Calculations on IrAs$_2$ (iridium diarsenide) [Fdd2] (temperature: 300, doping: 20) with a constant relaxation time in r²SCAN with spin-orbit coupling yield a Seebeck coefficient at 300 K and an electron concentration of 10²⁰ cm⁻³ in the constant relaxation time approximation of -186 μV/K and a thermopower at 300 K for hole doping of 10²⁰ cm⁻³ within the constant scattering time approximation of 219 μV/K.